Calculated properties

crystal; symmetry; case; functional; result
MnF₃(111̄); #15; F-terminated, with 2 F beneath; r²SCAN+U; Δz of surface F (positive away from the slab center) -0.03 angstrom
ZnIn₂SnSb₄(001); #121; terminated by half a layer of In, with 2 Sb beneath, from the bulk band edges; HSE; electron affinity (EA) 4.0 eV